r2SCAN molecular dynamics run on clean W(100), one impact of a neutral 15 eV He atom, incidence along the surface normal, impact parameters of 1.86 Å and 1.99 Å with respect to two first-layer W atoms, surface temperature 0 K, depth counted downward from the top host atom (remark: one trajectory, not a mean) finished: projectile kinetic energy Ek at time 58.9 fs = 11.30 eV